Computed values

## wurtzite ZnO with Na on 25% of the cation sites and Al on 25% of the cation sites, stress-free, one quasi-random Zn24Na12Al12O48 cell
GGA-PBEsol results
remark: the same calculation in r2SCAN+rVV10 missed its lab check
optical permittivity perpendicular to c: 3.87
optical permittivity along c: 3.93